DFT results

[r²SCAN on r²SCAN+rVV10 geometries] substrate-free ZrO2 film 7 cation layers thick, cut parallel to the (110) plane of the tetragonal P42/nmc crystal, pristine surface, indexed using lattice parameters 3.6, 3.6 and 5.2 Å (remark: not checked against measurements): relative energy of the parent bulk polymorph, referenced to bulk monoclinic P21/c = 79.8 meV per cation
[r²SCAN+rVV10] free-standing (111) slab of polar orthorhombic (Pca21) HfO2 with 5 cation layers, polar axis along c, 2 O per surface replaced by 2 F each, per 45 Å² cell (remark: not checked against measurements): relative energy of the parent bulk polymorph, referenced to bulk monoclinic P21/c = 44.8 meV per cation
[LDA on r²SCAN+rVV10 geometries] free-standing (011) slab of polar orthorhombic (Pca21) Hf0.5Zr0.5O2 with 8 cation layers, 5 H2O adsorbed for every 37 Å² of each face, alternately stacked Hf and Zr planes, polar direction parallel to c (remark: not checked against measurements): relative energy of the parent bulk polymorph, referenced to bulk monoclinic P21/c = 43.3 meV per cation